Computed values

Within VASP (PBE) with frozen cores, W-4Re (ε_glide = −1%, ε_normal = +0.5%) is found to have an unstable stacking-fault energy γ_usf of 2.06 J/m², a C′ of 158 GPa and a Peierls–Nabarro stress of 0.866 GPa.
tetragonal ordered UNBr₀.₅Cl₀.₅ (space group P4mm) was studied in DFT (r2SCAN), where its average volume per atom equals 19.3 Å3/atom.
monoclinic Ba₂ZnCl₆ (space group Pc) was studied in r²SCAN+rVV10, where its average volume per atom equals 26.8 Å3/atom.
triclinic Pb₆PtI₁₄ (space group P1̄) was studied in rev-vdW-DF2, where its average volume per atom equals 41.7 Å3/atom.